Relaxed structures from a DFT study of these cases:
- an O vacancy with added 2 H near the interface of Al2O3 on Ge(001)
- an O vacancy near the interface of Al2O3 on Ge(001)

They can include metastable forms and reference structures, such as a clean host or a free molecule. Learned potentials proposed many of the starting structures, and made any amorphous part.

A periodic cell (Al52Ge96H6O89, charge +2), relaxed in r2SCAN:
243
Lattice="11.3521 0 0 0 11.3521 0 0.9681 0.4424 29.8057" pbc="T T T"
O 8.527 8.683 0.084
Ge 5.008 10.54 0.419
Ge 2.048 1.937 0.515
Ge 4.381 4.198 0.489
Ge 7.444 1.402 0.658
Ge 10.586 4.852 0.739
Ge 1.067 6.515 0.815
Ge 7.45 7.397 0.851
Ge 9.872 9.67 0.875
Ge 3.348 0.293 1.884
Ge 5.965 2.903 1.918
Ge 0.296 3.01 1.922
Ge 3.075 5.719 1.954
Ge 5.83 8.777 1.979
Ge 8.848 5.82 2.118
Ge 0.238 8.444 2.074
Ge 8.767 0.049 2.152
Ge 1.757 10.089 3.21
Ge 4.47 7.228 3.33
Ge 10.281 1.52 3.373
Ge 7.339 4.371 3.372
Ge 4.633 1.565 3.498
Ge 1.766 4.282 3.462
Ge 7.343 9.989 3.523
Ge 10.191 7.205 3.626
Ge 0.364 0.101 4.76
Ge 8.807 2.938 4.776
Ge 5.938 5.825 4.774
Ge 3.086 8.654 4.755
Ge 5.991 0.105 4.9
Ge 3.17 2.921 4.901
Ge 0.324 5.72 4.866
Ge 8.777 8.634 4.96
Ge 10.231 4.323 6.24
Ge 1.711 7.211 6.236
Ge 4.531 10.02 6.223
Ge 10.265 10.077 6.249
Ge 1.743 1.481 6.261
Ge 7.428 1.532 6.272
Ge 4.574 4.398 6.256
Ge 7.354 7.18 6.283
Ge 0.304 2.911 7.645
Ge 8.818 5.756 7.64
Ge 8.854 0.126 7.689
Ge 5.998 2.965 7.668
Ge 3.144 5.802 7.665
Ge 0.29 8.614 7.662
Ge 5.941 8.623 7.662
Ge 3.162 11.426 7.666
Ge 4.574 1.513 9.079
Ge 10.264 1.541 9.108
Ge 1.731 4.332 9.067
Ge 7.434 4.367 9.084
Ge 4.554 7.211 9.089
Ge 10.226 7.165 9.083
Ge 1.736 10.021 9.054
Ge 7.388 10.038 9.07
Ge 3.135 2.9 10.512
Ge 8.855 2.975 10.51
Ge 11.667 5.732 10.499
Ge 6.002 5.792 10.459
Ge 3.12 8.612 10.483
Ge 8.777 8.577 10.479
Ge 0.369 11.468 10.457
Ge 6.019 11.492 10.518
Ge 4.611 4.348 11.841
Ge 10.264 10.038 11.755
Ge 7.454 1.595 11.94
Ge 1.73 7.167 11.896
Ge 4.533 10.053 11.86
Ge 1.725 1.483 11.996
Ge 10.288 4.321 11.994
Ge 7.368 7.159 11.96
Ge 11.587 8.607 13.192
Ge 8.965 11.48 13.194
Ge 3.21 5.731 13.256
Ge 5.892 8.636 13.284
Ge 6.012 3.04 13.362
Ge 8.826 5.729 13.381
Ge 3.156 11.388 13.389
Ge 11.633 2.826 13.493
Ge 7.388 10.176 14.433
Ge 4.658 1.493 14.719
Ge 1.826 4.336 14.729
Ge 10.163 7.319 14.697
Ge 1.616 9.911 14.68
Ge 4.543 7.142 14.758
Ge 10.26 1.294 14.97
Ge 7.519 4.307 14.956
Ge 6.517 0.527 15.905
Ge 11.718 5.895 15.864
Ge 2.759 8.266 16.047
Ge 8.6 8.808 15.972
Ge 3.547 3.153 16.105
Ge 6.384 6.217 16.113
Ge 8.354 2.235 16.216
H 1.635 1.155 16.32
Ge 0.598 11.372 16.328
O 7.331 7.7 16.687
O 4.795 4.083 16.93
O 1.437 7.084 16.856
H 11.015 5.177 17.029
H 6.167 11.102 17.141
O 9.051 9.81 17.323
O 3.427 9.143 17.365
O 2.776 2.471 17.756
O 6.029 6.189 17.904
O 11.865 10.777 17.961
O 8.63 2.386 18.06
H 3.465 1.968 18.234
Al 5.289 4.71 18.479
O 6.133 9.585 18.462
Al 1.067 6.784 18.624
Al 6.605 7.812 18.613
Al 4.403 9.208 18.749
Al 1.661 3.34 18.849
O 1.843 5.151 18.821
O 5.842 1.215 18.854
O 11.283 3.276 18.986
Al 8.756 9.628 19.031
Al 7.09 2.335 19.058
O 10.762 6.305 19.328
O 8.2 7.928 19.373
O 1.488 8.27 19.361
Al 11.939 9.776 19.392
O 6.535 3.93 19.493
Al 9.834 2.291 19.601
O 4.964 7.786 19.619
O 10.297 9.228 19.822
Al 6.027 11.075 19.754
O 4.309 4.769 19.863
O 4.213 10.553 19.851
O 7.847 10.781 19.969
Al 11.046 4.731 20.165
Al 9.839 7.551 20.345
O 10.389 0.857 20.427
O 8.082 1.978 20.44
O 2.408 3.12 20.402
Al 2.7 5 20.487
O 1.36 10.745 20.74
O 9.732 3.792 20.814
Al 5.646 4.359 21.123
Al 3.067 10.543 21.172
O 1 5.142 21.277
O 3.029 6.579 21.256
Al 4.585 7.532 21.348
Al 8.077 0.332 21.518
O 6.219 0.322 21.632
Al 11.552 0.487 21.649
O 5.716 6.079 21.573
O 8.805 6.943 21.746
O 11.153 7.504 21.741
Al 8.468 3.078 21.785
Al 2.691 2.373 21.981
Al 1.406 6.786 21.954
O 3.515 9.032 22.018
O 3.433 0.692 22.077
O 4.588 3.275 22.068
O 6.231 8.405 22.127
Al 7.115 6.881 22.234
O 7.231 4.192 22.292
O 0.941 1.903 22.39
O 8.759 1.573 22.672
O 8.32 10.292 22.745
Al 5.017 0.635 22.916
Al 10.023 7.112 23.059
O 11.21 10.892 23.143
Al 6.742 9.609 23.297
O 2.595 3.258 23.557
O 1.654 6.818 23.627
O 5.182 10.394 23.73
Al 4.33 3.424 23.837
Al 3.843 9.107 23.771
O 7.437 6.407 23.913
Al 9.714 10.237 23.956
Al 0.882 2.691 24.099
Al 7.091 4.579 24.092
O 10.37 5.779 24.2
O 9.926 8.453 24.183
O 4.902 1.782 24.265
Al 8.854 1.806 24.418
O 10.266 2.902 24.404
O 4.454 7.619 24.354
O 7.367 2.796 24.533
O 5.298 4.786 24.505
O 2.59 10.046 24.634
Al 1.018 10.915 24.554
Al 12.113 5.935 24.728
O 7.085 8.981 24.95
O 9.013 11.497 25.021
O 1.287 1.227 25.081
O 0.845 4.247 25.184
Al 9.93 4.408 25.387
Al 4.859 6.348 25.439
Al 7.665 7.326 25.432
O 11.222 10.038 25.584
O 8.142 4.736 25.671
Al 5.194 1.406 26.026
Al 10.705 8.252 25.956
O 11.978 6.958 26.157
O 6.585 11.651 26.198
Al 7.302 3.245 26.315
O 3.716 0.57 26.442
O 9.061 7.575 26.447
Al 6.423 9.897 26.38
Al 3.207 10.142 26.385
O 6.317 6.798 26.48
O 8.561 2.108 26.73
O 2.738 3.101 26.673
O 3.714 5.873 26.695
Al 2.124 1.435 26.798
O 5.677 2.917 26.786
Al 8.39 11.609 26.756
Al 0.887 3.834 26.972
O 10.427 4.043 27.038
O 2.713 8.498 26.963
O 4.839 9.566 26.957
O 1.685 10.964 27.238
Al 2.098 6.831 27.28
O 7.925 9.902 27.38
O 11.916 2.159 27.498
Al 11.259 10.557 27.452
Al 3.412 4.362 27.637
O 9.966 11.722 27.601
Al 10.125 2.257 27.74
O 10.71 8.893 27.664
O 1.734 5.088 27.884
Al 8.998 8.604 27.998
Al 6.382 6.769 28.297
Al 3.855 8.584 28.438
O 6.211 5.131 28.866
O 7.99 7.393 28.92
H 5.528 10.484 28.879
O 2.6 1.342 28.97
O 2.538 7.303 28.976
O 5.236 7.762 29.049
Al 2.123 11.018 29.012
H 10.953 5.015 29.182
O 11.76 10.769 29.311
O 9.492 2.614 29.352
O 3.929 3.758 29.365
O 3.287 9.897 29.459
O 7.297 0.716 29.635

A periodic cell (Al52Ge96H6O89), relaxed in r2SCAN:
243
Lattice="11.3521 0 0 0 11.3521 0 0.9681 0.4424 29.8057" pbc="T T T"
O 8.523 8.762 0.079
Ge 5.043 10.572 0.44
Ge 2.072 1.963 0.51
Ge 4.41 4.235 0.477
Ge 7.494 1.423 0.704
Ge 10.605 4.878 0.744
Ge 1.082 6.543 0.821
Ge 7.47 7.453 0.844
Ge 9.885 9.719 0.882
Ge 3.366 0.32 1.887
Ge 5.989 2.939 1.915
Ge 0.313 3.031 1.918
Ge 3.093 5.743 1.953
Ge 5.85 8.804 2
Ge 8.862 5.857 2.107
Ge 0.251 8.477 2.073
Ge 8.786 0.066 2.205
Ge 1.773 10.119 3.22
Ge 4.485 7.249 3.339
Ge 10.307 1.55 3.392
Ge 7.357 4.406 3.372
Ge 4.654 1.594 3.497
Ge 1.782 4.303 3.462
Ge 10.206 7.232 3.627
Ge 7.359 9.998 3.558
Ge 0.387 0.13 4.778
Ge 8.825 2.97 4.783
Ge 5.953 5.847 4.783
Ge 3.102 8.678 4.765
Ge 6.003 0.13 4.913
Ge 3.186 2.943 4.902
Ge 0.338 5.744 4.87
Ge 8.794 8.642 4.986
Ge 1.724 7.235 6.244
Ge 4.543 10.045 6.24
Ge 1.764 1.51 6.279
Ge 7.447 1.558 6.278
Ge 10.245 4.349 6.253
Ge 4.584 4.418 6.259
Ge 7.366 7.188 6.305
Ge 10.283 10.1 6.257
Ge 8.873 0.147 7.698
Ge 0.319 2.941 7.666
Ge 6.006 2.982 7.67
Ge 3.155 5.821 7.671
Ge 8.826 5.763 7.668
Ge 0.305 8.64 7.674
Ge 5.955 8.639 7.676
Ge 3.172 11.448 7.688
Ge 4.593 1.535 9.094
Ge 10.287 1.554 9.123
Ge 1.743 4.367 9.092
Ge 7.435 4.361 9.103
Ge 4.559 7.228 9.1
Ge 10.237 7.19 9.09
Ge 1.741 10.047 9.079
Ge 7.41 10.053 9.078
Ge 3.147 2.921 10.523
Ge 8.848 2.951 10.525
Ge 6 5.796 10.466
Ge 11.672 5.782 10.525
Ge 3.122 8.626 10.498
Ge 8.808 8.607 10.498
Ge 0.39 11.5 10.499
Ge 6.032 11.489 10.526
Ge 10.289 10.06 11.806
Ge 4.604 4.374 11.863
Ge 1.732 7.222 11.947
Ge 7.378 7.176 11.943
Ge 4.515 10.082 11.868
Ge 1.768 1.505 12.034
Ge 7.461 1.552 11.977
Ge 10.291 4.318 11.96
Ge 5.958 2.961 13.34
Ge 3.113 5.687 13.274
Ge 8.847 5.748 13.338
Ge 5.879 8.636 13.261
Ge 11.656 8.721 13.302
Ge 8.987 11.448 13.297
Ge 11.684 2.92 13.47
Ge 3.263 11.468 13.458
Ge 7.398 10.05 14.529
Ge 4.479 7.155 14.693
Ge 10.22 7.29 14.673
Ge 1.952 4.197 14.843
Ge 7.532 4.223 14.798
Ge 1.646 10.126 14.838
Ge 4.501 1.738 14.912
Ge 10.441 1.311 14.964
Ge 6.601 0.639 15.695
Ge 11.805 5.863 15.786
Ge 6.296 6.017 15.916
Ge 8.563 8.546 15.993
Ge 8.489 2.279 16.097
Ge 2.779 8.349 16.102
Ge 0.901 0.427 16.619
H 3 3.634 16.626
O 7.421 7.244 16.697
O 1.474 7.1 16.852
H 11.051 5.259 17.005
H 6.327 11.491 17.154
O 9.083 9.473 17.402
O 3.526 9.135 17.464
O 3.239 3.574 17.612
H 10.511 10.168 17.584
Ge 4.652 1.392 17.713
O 5.791 3 17.684
O 5.708 5.822 17.67
O 8.666 2.473 17.944
O 11.381 10.55 17.927
Al 4.836 4.376 18.23
O 6.443 9.162 18.241
Al 6.563 7.329 18.511
Al 0.965 6.77 18.582
Al 1.772 3.386 18.686
Al 4.726 9.138 18.671
Al 7.063 2.463 18.927
O 1.761 5.201 18.92
O 11.404 3.127 18.977
Al 8.305 9.309 19.003
O 5.852 1.159 19.221
O 10.72 6.2 19.351
O 8.093 7.526 19.391
O 1.305 8.248 19.366
Al 9.853 2.234 19.517
Al 11.683 9.659 19.505
O 5.01 7.647 19.567
O 4.42 4.73 19.851
O 10.024 9.105 19.866
O 4.436 10.385 19.909
O 6.879 3.799 20.081
Al 11.113 4.62 20.135
O 7.721 10.575 20.094
O 8.175 1.751 20.163
O 2.501 3.064 20.263
Al 6.051 11.139 20.263
Al 9.735 7.392 20.356
O 10.312 0.7 20.541
Al 2.747 4.96 20.463
O 9.694 3.721 20.65
O 1.356 10.714 20.652
Al 3.089 10.487 21.093
Al 5.664 4.436 21.213
O 2.998 6.557 21.213
Al 8.581 0.323 21.325
O 1.032 4.987 21.335
Al 4.546 7.531 21.304
Al 8.148 3.188 21.387
Al 11.638 0.459 21.662
O 5.653 6.147 21.691
O 11.127 7.378 21.738
O 8.747 6.956 21.839
Al 2.71 2.418 21.918
O 3.429 0.673 22.007
Al 1.375 6.656 21.957
O 3.502 9.017 22.01
O 6.212 11.51 21.986
O 4.521 3.353 22.088
O 6.237 8.527 22.111
O 0.961 1.923 22.32
Al 7.056 6.974 22.327
O 7.228 4.272 22.447
O 8.622 1.759 22.464
O 8.5 10.377 22.687
Al 4.878 0.602 23.081
Al 10.006 7.112 23.087
Al 6.758 9.881 23.139
O 11.273 10.904 23.148
O 2.549 3.275 23.526
O 1.661 6.768 23.623
Al 3.827 9.079 23.78
Al 4.272 3.49 23.857
O 5.091 10.383 23.876
O 7.375 6.475 23.999
Al 9.754 10.282 24.004
Al 0.859 2.714 24.071
Al 8.801 1.883 24.179
Al 7.098 4.608 24.176
O 9.971 8.476 24.188
O 4.81 1.846 24.311
O 10.35 5.798 24.254
O 10.258 2.903 24.388
O 4.43 7.6 24.358
O 7.344 2.777 24.638
O 5.28 4.8 24.557
O 2.565 10.033 24.645
Al 1.031 10.935 24.58
Al 12.094 5.945 24.752
O 7.131 9.153 24.849
O 9.002 11.643 24.964
O 1.296 1.255 25.06
O 0.834 4.253 25.19
Al 9.913 4.393 25.4
Al 7.633 7.504 25.408
Al 4.888 6.374 25.456
O 11.172 10.096 25.573
O 8.141 4.73 25.724
Al 10.699 8.274 25.961
Al 5.157 1.493 26.064
O 6.562 0.407 26.18
O 11.991 6.992 26.17
Al 6.416 10.005 26.3
O 3.709 0.589 26.448
Al 7.283 3.257 26.395
O 9.034 7.667 26.437
Al 3.233 10.156 26.38
O 6.323 6.919 26.486
O 2.756 3.112 26.635
O 3.756 5.894 26.722
Al 8.384 11.728 26.728
Al 2.119 1.457 26.783
O 5.611 3.011 26.832
O 8.459 2.172 27.033
Al 0.901 3.847 26.972
O 2.753 8.509 26.956
O 4.87 9.611 26.953
O 10.436 4.046 27.052
O 1.68 10.977 27.22
Al 2.132 6.838 27.285
O 7.92 9.998 27.326
Al 11.254 10.598 27.45
O 11.937 2.18 27.51
O 9.984 0.42 27.55
Al 3.476 4.348 27.606
O 10.71 8.934 27.663
Al 10.133 2.288 27.8
O 1.776 5.09 27.868
Al 8.979 8.702 27.98
Al 6.393 6.838 28.296
Al 3.867 8.615 28.441
O 6.248 5.192 28.862
O 7.992 7.481 28.91
H 5.571 10.512 28.897
O 2.623 1.37 28.959
O 2.534 7.341 28.977
Al 2.125 11.055 28.998
O 5.234 7.795 29.077
H 10.991 5.059 29.175
O 11.76 10.823 29.306
O 3.964 3.776 29.354
O 3.29 9.935 29.441
O 9.662 2.587 29.483
O 7.343 0.742 29.673

A periodic cell (Al52Ge96H6O89), relaxed in r2SCAN:
243
Lattice="11.3521 0 0 0 11.3521 0 0.9681 0.4424 29.8057" pbc="T T T"
O 8.513 8.767 0.084
Ge 5.041 10.575 0.434
Ge 2.068 1.966 0.506
Ge 4.408 4.236 0.48
Ge 7.487 1.427 0.697
Ge 10.598 4.878 0.738
Ge 1.077 6.541 0.822
Ge 7.463 7.452 0.849
Ge 9.88 9.719 0.888
Ge 3.357 0.317 1.882
Ge 5.981 2.935 1.916
Ge 0.301 3.027 1.912
Ge 3.084 5.736 1.956
Ge 5.837 8.803 1.997
Ge 8.854 5.851 2.105
Ge 0.241 8.47 2.076
Ge 8.773 0.065 2.202
Ge 1.763 10.112 3.217
Ge 4.474 7.245 3.338
Ge 10.296 1.545 3.388
Ge 7.348 4.401 3.371
Ge 4.642 1.588 3.495
Ge 1.769 4.294 3.461
Ge 10.195 7.223 3.628
Ge 7.346 9.994 3.554
Ge 0.372 0.119 4.771
Ge 8.811 2.959 4.781
Ge 5.939 5.837 4.78
Ge 3.087 8.668 4.764
Ge 5.987 0.12 4.912
Ge 3.169 2.931 4.902
Ge 0.323 5.732 4.87
Ge 8.777 8.633 4.982
Ge 1.709 7.221 6.243
Ge 4.526 10.033 6.238
Ge 1.744 1.495 6.275
Ge 7.431 1.545 6.276
Ge 10.228 4.335 6.253
Ge 4.569 4.406 6.257
Ge 7.349 7.177 6.301
Ge 10.267 10.088 6.252
Ge 8.856 0.131 7.694
Ge 0.297 2.92 7.663
Ge 5.987 2.966 7.668
Ge 8.804 5.747 7.664
Ge 3.138 5.804 7.671
Ge 0.283 8.621 7.669
Ge 5.935 8.623 7.673
Ge 3.148 11.431 7.683
Ge 4.568 1.516 9.086
Ge 10.264 1.536 9.124
Ge 1.724 4.341 9.087
Ge 7.414 4.345 9.101
Ge 4.541 7.21 9.101
Ge 10.218 7.167 9.085
Ge 1.718 10.026 9.075
Ge 7.391 10.034 9.071
Ge 3.124 2.894 10.523
Ge 8.822 2.934 10.526
Ge 11.65 5.749 10.514
Ge 5.975 5.773 10.47
Ge 3.096 8.604 10.495
Ge 8.783 8.581 10.49
Ge 0.365 11.474 10.498
Ge 6.008 11.47 10.511
Ge 10.253 10.037 11.8
Ge 4.572 4.353 11.867
Ge 1.706 7.186 11.934
Ge 7.359 7.15 11.944
Ge 4.495 10.061 11.858
Ge 1.742 1.478 12.034
Ge 7.419 1.536 11.965
Ge 10.274 4.292 11.963
Ge 5.932 2.95 13.349
Ge 3.079 5.658 13.283
Ge 8.833 5.726 13.345
Ge 5.847 8.606 13.253
Ge 11.62 8.672 13.276
Ge 8.941 11.436 13.273
Ge 11.634 2.862 13.474
Ge 3.243 11.435 13.453
Ge 7.364 10.025 14.503
Ge 4.472 7.107 14.701
Ge 10.19 7.279 14.688
Ge 1.904 4.156 14.839
Ge 7.523 4.197 14.812
Ge 1.637 10.043 14.792
Ge 4.465 1.723 14.913
Ge 10.443 1.199 14.953
Ge 6.56 0.608 15.684
Ge 11.76 5.822 15.793
Ge 6.301 6.006 15.943
Ge 8.484 2.212 16.05
Ge 8.547 8.568 15.992
Ge 2.771 8.294 16.104
Ge 0.993 0.262 16.629
H 2.91 3.768 16.637
O 7.398 7.259 16.712
O 1.479 7.001 16.901
H 10.991 5.225 17.016
H 6.275 11.466 17.146
O 9.04 9.494 17.363
O 3.489 9.117 17.459
O 3.17 3.749 17.637
Ge 4.644 1.427 17.693
H 11.612 1.979 17.711
O 5.756 3.046 17.698
O 5.695 5.86 17.701
O 8.665 2.422 17.912
O 11.715 10.682 17.999
Al 4.811 4.429 18.242
O 6.393 9.225 18.235
O 11.527 2.533 18.542
Al 6.564 7.405 18.502
Al 0.866 6.796 18.587
Al 1.794 3.334 18.722
Al 4.686 9.159 18.669
Al 7.067 2.486 18.902
Al 8.346 9.392 18.962
O 1.395 5.062 19.108
O 5.871 1.174 19.196
Al 9.861 2.111 19.433
O 10.622 6.321 19.399
O 8.071 7.63 19.419
O 1.292 8.223 19.409
Al 11.723 9.711 19.424
O 5.002 7.675 19.571
O 10.044 9.199 19.847
O 4.348 4.716 19.871
O 4.418 10.407 19.916
O 6.922 3.846 20.052
O 7.732 10.621 20.081
O 8.198 1.794 20.153
Al 6.052 11.145 20.234
O 2.398 3.078 20.346
Al 11.158 4.911 20.32
Al 9.694 7.539 20.378
O 9.919 3.666 20.462
O 10.307 0.681 20.552
Al 2.704 4.941 20.596
O 1.366 10.697 20.715
Al 3.087 10.487 21.113
Al 5.685 4.443 21.188
O 3.013 6.577 21.225
Al 8.576 0.341 21.331
Al 8.252 3.229 21.328
Al 4.577 7.552 21.308
O 1.043 5.088 21.552
Al 11.631 0.431 21.678
O 5.674 6.146 21.673
O 8.766 6.996 21.848
O 11.138 7.449 21.764
O 3.448 0.675 22.023
Al 2.694 2.367 21.966
Al 1.426 6.822 22.011
O 3.504 9.012 22.025
O 6.23 11.528 21.964
O 4.56 3.365 22.085
O 6.241 8.526 22.108
Al 7.071 6.977 22.321
O 8.69 1.809 22.439
O 0.957 1.897 22.357
O 7.355 4.324 22.406
O 8.498 10.398 22.694
Al 4.909 0.607 23.076
Al 10.017 7.153 23.105
Al 6.765 9.878 23.14
O 11.268 10.904 23.177
O 2.576 3.272 23.531
O 1.681 6.921 23.683
Al 3.83 9.081 23.797
Al 4.307 3.492 23.853
O 5.104 10.386 23.862
O 7.397 6.494 23.993
Al 9.751 10.3 24.019
Al 0.87 2.725 24.091
Al 7.142 4.625 24.145
Al 8.829 1.911 24.165
O 10.382 5.824 24.241
O 9.957 8.499 24.214
O 4.83 1.847 24.308
O 10.285 2.932 24.388
O 4.46 7.603 24.351
O 5.318 4.811 24.53
O 7.361 2.799 24.603
Al 1.034 10.946 24.601
Al 12.125 5.988 24.749
O 2.577 10.05 24.655
O 7.141 9.163 24.851
O 9.011 11.674 24.959
O 1.304 1.268 25.081
O 0.866 4.289 25.181
Al 9.939 4.424 25.396
Al 7.648 7.516 25.412
Al 4.911 6.376 25.451
O 11.177 10.107 25.595
O 8.167 4.744 25.701
Al 10.704 8.289 25.983
Al 5.165 1.501 26.067
O 6.574 0.42 26.177
O 11.989 6.999 26.192
Al 6.429 10.018 26.303
Al 7.296 3.275 26.366
Al 3.24 10.171 26.39
O 3.718 0.603 26.458
O 6.338 6.919 26.484
O 9.042 7.674 26.452
O 2.765 3.124 26.64
Al 8.394 0.396 26.726
O 3.767 5.899 26.708
Al 2.13 1.47 26.812
O 5.626 3.028 26.81
O 4.88 9.621 26.945
O 8.473 2.196 27.01
Al 0.918 3.868 26.97
O 10.455 4.071 27.044
O 2.763 8.517 26.957
O 1.685 10.986 27.229
Al 2.139 6.849 27.291
O 7.934 10.013 27.323
O 11.943 2.204 27.517
Al 11.256 10.612 27.464
O 9.99 0.441 27.553
Al 3.487 4.361 27.609
O 10.713 8.948 27.682
Al 10.139 2.311 27.799
O 1.792 5.104 27.873
Al 8.98 8.713 27.995
Al 6.397 6.841 28.296
Al 3.87 8.62 28.447
O 2.626 1.375 28.948
O 6.239 5.196 28.86
O 7.992 7.484 28.912
H 5.574 10.515 28.89
O 2.538 7.351 28.981
Al 2.126 11.059 29.008
O 5.24 7.802 29.072
H 10.99 5.066 29.166
O 11.76 10.835 29.317
O 3.968 3.776 29.351
O 3.297 9.943 29.442
O 9.648 2.606 29.475
O 7.338 0.748 29.661
